When YBaPI2 [P-6m2] (at 6 GPa) is calculated with PBE0, the calculated lowest direct band-gap energy E_dir is 2.005 eV.

When InCu7O4 [C2/m] is calculated with DFT (r2SCAN), the calculated lowest direct band-gap energy E_dir is 0.779 eV.

When alpha-Ge3N4 is calculated with HSE06@PBE, the calculated lowest direct band-gap energy E_dir is 3.743 eV.

We ran optB88-vdW on a nanosheet of WMoS4 (+4% biaxial strain in its plane) and found that its calculated lowest direct band-gap energy E_dir is 1.332 eV.